DFT results

## ZrYKO4 (Pmc21)
hybrid DFT (HSE06) results
computed least direct gap: 5.50 eV

## CuZnGaSi3S3 (C2/m)
hybrid DFT (HSE06) results
computed least direct gap: 0.49 eV

## Zn2HgO3 (Fdd2)
hybrid DFT (HSE06) results
computed least direct gap: 0.89 eV
computed band gap with spin-orbit coupling: 0.85 eV

## AlBe2CuS4 (I-4)
hybrid DFT (HSE06) results
computed least direct gap: 3.45 eV

## HfSr2O4 (P42/ncm)
PBE0 results
computed least direct gap: 6.23 eV
density: 6.51 g/cm³
energy above competing phases: 8 meV/atom

## Sn2ZrO6 (P-31m)
hybrid DFT (HSE06) results
computed least direct gap: 5.02 eV

## kyanite-type Al2GeO5
hybrid DFT (HSE06) results
computed least direct gap: 6.12 eV
computed band gap with spin-orbit coupling: 6.04 eV

## Al3In2Cu5O10 (Cmcm)
hybrid DFT (HSE06) results
computed least direct gap: 2.66 eV
computed band gap with spin-orbit coupling: 2.62 eV
density: 5.74 g/cm³
energy above competing phases: 51 meV/atom